## tetragonal tin monoxide (space group I4/m, tetragonal), -1.2% equibiaxial strain in (100)
HSE06 results
calculated direct gap E_g,dir: 1.657 eV
experiment: unstrained SnO (P4/nmm): smallest direct gap 2.27 eV

## rhombohedral InAlO3 (space group R3c, rhombohedral), -1% equibiaxial strain in (10-10)
HSE06 results
calculated direct gap E_g,dir: 4.149 eV

## BeZn3SSe3 (space group Cm)
TASK results
calculated direct gap E_g,dir: 3.432 eV

## triclinic C4H8N10O8 (space group P-1, triclinic)
HSEsol results
calculated direct gap E_g,dir: 3.791 eV

## carbon dioxide-III (space group Cmce, orthorhombic), under an applied pressure of 6 GPa
DD-RSH-CAM results
calculated direct gap E_g,dir: 12.85 eV

## rhombohedral Y2SeH4 (space group R-3m, rhombohedral)
HSE06 results
calculated direct gap E_g,dir: 2.187 eV

## orthorhombic selenium dioxide (space group Pmc21, orthorhombic), -0.75% equibiaxial strain in (100)
HSE06+D3 results
calculated direct gap E_g,dir: 5.533 eV
optical transition energy (median): 9.162 eV
energy difference ΔE with respect to the unstrained lattice: 0.516 meV atom⁻¹
average in-plane normal stress (+ tensile, − compressive): -0.348 GPa

## orthorhombic Na2SiSe3 (space group Cmc21, orthorhombic), -0.5% equibiaxial strain in (001)
M08-HX results
calculated direct gap E_g,dir: 5.377 eV

## NbI5 (space group P-1)
HSE06+D3(BJ) results
calculated direct gap E_g,dir: 1.466 eV
directionally averaged hole effective mass (harmonic mean): 0.795 m₀

## rhombohedral cadmium indium sulfide (space group R3m, rhombohedral), cell parameters taken from ZnIn2S4
HSE06+D3(BJ) results
calculated direct gap E_g,dir: 0.532 eV
experiment: unstrained CdIn2S4 (spinel, Fd-3m): smallest direct gap 2.62 eV (300 K, allowed transition, optical)

## LuF3 (space group Pm-3m), +2.4% uniaxial strain along [001]
HSE06@PBE results
calculated direct gap E_g,dir: 9.510 eV

## ZnSnSSe (space group P63mc)
HSE06 results
calculated direct gap E_g,dir: 1.436 eV